Calculated properties

DFT (LDA) gives HgMg$_{5}$S$_{4}$Se$_{2}$ (space group P3m1) (biaxially strained by -4.5% in the (11-20) plane, cell otherwise fixed) a reciprocal of the direction-averaged inverse hole effective mass of 0.476 mₑ.